Computed values

With vdW-DF-cx, we obtain for the (101) surface of theta-Al2Cu in I4/mcm (3.8 Å film) (remark: doubtful: it includes the strain energy of another functional's geometry) a surface formation energy of 1.6 J m-2.
Calculations on the (11-20) surface of NaLiCl2 in R-3m (9.4 Å film) with r2SCAN meta-GGA yield a surface formation energy of 0.4 J m-2.
With GGA-PBE, we obtain for yttrium hypocarbide electride(11-20) in R-3m, #166 (7.2 Å thick) a surface formation energy of 1.2 J m-2.
With GGA-PBEsol, we obtain for trigonal CoNi2Al3(10-10) in P-3m1, #164 (14.0 Å thick) a surface formation energy of 2.2 J m-2.
With revPBE, we obtain for monoclinic Ti2SiTe6(010) in C2/m, #12 (7.3 Å thick) (remark: doubtful: it includes the strain energy of another functional's geometry) a surface formation energy of 0.2 J m-2.
Calculations on monoclinic Hf4CN3(010) in C2/m, #12 (4.8 Å thick) with SevenNet-0 (machine-learned potential) yield a surface formation energy of 2.6 J m-2.
With MACE-MPA-0+D3(BJ) (machine-learned potential), we obtain for CuPt-type InAlP2(11-20) (10.1 Å thick) a surface formation energy of 0.9 J m-2.
Calculations on orthorhombic Si2CGe(100) in Pmn2_1, #31 (5.1 Å thick) with r2SCAN meta-GGA (remark: doubtful: it includes the strain energy of another functional's geometry) yield a surface formation energy of 1.4 J m-2.
With GGA-PBEsol, we obtain for tetragonal SnSiO4(100) in P-42_1m, #113 (6.7 Å thick) a surface formation energy of 1.1 J m-2.
With SevenNet-0 (machine-learned potential), we obtain for trigonal Co2GaAl2(11-20) in P3m1, #156 (4.0 Å thick) a surface formation energy of 1.6 J m-2.
Calculations on hcp titanium(0001) (9.2 Å thick) with PET-MAD-S 1.6 (machine-learned potential) yield a surface formation energy of 2.2 J m-2. In experiments on Ti (P63/mmc), the mean surface energy is 1.7 J/m².
With GGA-PBEsol, we obtain for tetragonal Mn2Al5(100) in P4/mbm, #127 (13.2 Å thick) (remark: doubtful: it includes the strain energy of another functional's geometry) a surface formation energy of 1.9 J m-2.
With SevenNet-0 (machine-learned potential), we obtain for rhombohedral HgZn4S5(11-20) in R3m, #160 (5.8 Å thick) a surface formation energy of 0.4 J m-2.
Calculations on the (10-10) surface of wurtzite GaAs in P63mc (17.5 Å film) with GGA-PBEsol (remark: doubtful: it includes the strain energy of another functional's geometry) yield a surface formation energy of 0.6 J m-2. Experimentally, GaAs (zinc-blende, F-43m) has a surface energy of 0.86 J/m² ((110) face).
Calculations on beta-trigermanium tetranitride(0001) in P6_3/m, #176 (4.6 Å thick) with DFT-LDA yield a surface formation energy of 2.5 J m-2.
Calculations on disodium sulfate-V(001) (6.2 Å thick) with WC (remark: doubtful: it includes the strain energy of another functional's geometry) yield a surface formation energy of 0.4 J m-2.
Calculations on hexagonal Na2MgSn(10-10) in P6_3/mmc, #194 (13.0 Å thick) with PW91 (remark: doubtful: it includes the strain energy of another functional's geometry) yield a surface formation energy of 0.7 J m-2.
Calculations on a (10-10)-oriented surface of greenockite (cadmium monosulfide) (14.3 Å thick) with SevenNet-l3i5+D3(BJ) (machine-learned potential) yield a surface formation energy of 0.5 J m-2.
With PET-OMAD-S (machine-learned potential), we obtain for the (001) surface of Au4Cu in C2/m (17.5 Å film) a surface formation energy of 1.0 J m-2. Experimentally, Cu0.2Au0.8 (alloy) has a mean surface energy of 1.14 J/m² (1123 K).
With GGA-PBEsol, we obtain for trigonal BeZn2SSe2(11-20) in P3m1, #156 (9.5 Å thick) a surface formation energy of 0.3 J m-2.
Calculations on gamma-molybdenum monocarbide(11-20) (5.8 Å thick) with MACE-MPA-0 (machine-learned potential) yield a surface formation energy of 3.1 J m-2.
With DFT-LDA, we obtain for hcp zinc metal(10-11) (8.3 Å thick) (remark: doubtful: it includes the strain energy of another functional's geometry) a surface formation energy of 1.0 J m-2. Experiment gives Zn (P63/mmc) a mean surface energy of 0.83 J/m² (solid-vapor, at the melting point).
Calculations on monoclinic GaAl6(100) in C2/m, #12 (4.7 Å thick) with GGA-PBEsol yield a surface formation energy of 1.0 J m-2.
Calculations on tetragonal TaSiAs(100) in P4/nmm, #129 (8.7 Å thick) with PET-OMat-S (machine-learned potential) yield a surface formation energy of 1.9 J m-2.